[RPBE on r²SCAN geometries] amorphous Pd80Si20 with one Pd atom replaced by W, site-averaged (remark: not checked against measurements; a learned potential made the glass; only 2 sites gave a value; sites were chosen for an easy hop of the host's atom): binding energy of the solute–V_Pd pair at neighbouring sites (positive = bound) = -0.30 eV